formula; symmetry; theory; mean distance from Li to its 8 nearest neighbours [Å]
ordered Na0.5Li0.5MgF3; Amm2, No. 38; DFT (PBEsol); 2.313